Q: What does HSE06 give for CsNpSiS4 [P-1]?
A: The computed band gap is 3.16 eV.

Q: What does r2SCAN give for TaPd5Ag2 [I4/mmm]?
A: The Ta 5d PDOS per atom integrated over occupied states is 3.6, the EF-referenced center of mass of the occupied Ta 5d partial DOS is -3.51 eV, the Pd 4d PDOS per atom integrated over occupied states is 9.3, the EF-referenced center of mass of the occupied Pd 4d partial DOS is -3.18 eV, the Ag 4d PDOS per atom integrated over occupied states is 9.9 and the EF-referenced center of mass of the occupied Ag 4d partial DOS is -4.52 eV.